According to r2SCAN+U, tetragonal Sr2FeTiO6 in P4/mmm has a NN Fe–O separation of 1.91 Å, a NN Ti–O separation of 1.95 Å and a NN Sr–O separation of 2.71 Å.
At the r2SCAN+rVV10 level, rhombohedral CsLi2ErI6 in R-3 shows a NN Li–I separation of 2.97 Å, a NN Er–I separation of 2.99 Å and a NN Cs–I separation of 3.81 Å.
At the r2SCAN+rVV10 level, tetragonal GdYZr2Sb2 in I4mm shows a smallest zirconium–zirconium separation d_min of 3.01 Å, a NN Zr–Sb separation of 3.05 Å, a NN Y–Sb separation of 3.11 Å and a NN Gd–Sb separation of 3.12 Å.
At the DFT-r2SCAN level, VMnRu4Si2 in R-3m shows a NN V–Ru separation of 2.50 Å, a NN Ru–Si separation of 2.52 Å and a NN Mn–Ru separation of 2.57 Å.
According to DFT-r2SCAN, tetragonal AcRuPN in P4/nmm has a NN P–N separation of 1.72 Å, a NN Ru–P separation of 2.34 Å and a NN Ac–N separation of 2.62 Å.
At the r2SCAN+rVV10 level, rhombohedral La8P3Te3S in R-3m shows a NN La–P separation of 2.95 Å, a NN La–S separation of 3.00 Å and a NN La–Te separation of 3.25 Å.
At the DFT-r2SCAN level, tetragonal SrIr2Al2 in I4/mmm shows a NN Ir–Al separation of 2.54 Å and a NN Sr–Ir separation of 3.23 Å.
According to DFT-r2SCAN, cubic Co3Si in Pm-3m has a smallest cobalt–cobalt separation d_min of 2.49 Å and a NN Co–Si separation of 2.49 Å.
According to DFT-r2SCAN, tetragonal Nb4FeGe in P4/mcc has a smallest iron–iron separation d_min of 2.52 Å, a smallest germanium–germanium separation d_min of 2.52 Å and a NN Nb–Fe separation of 2.61 Å.
According to DFT-r2SCAN, orthorhombic sodium yttrium orthosilicate in Pnma has a NN Si–O separation of 1.61 Å, a NN Y–O separation of 2.21 Å and a NN Na–O separation of 2.37 Å.
According to DFT-r2SCAN, LaMg2Au2Ge2 in R-3m has a NN Au–Ge separation of 2.66 Å, a NN Mg–Au separation of 2.72 Å and a NN La–Ge separation of 3.17 Å.
According to DFT-r2SCAN, rhombohedral Fe2As3 in R-3c has a NN Fe–As separation of 2.33 Å.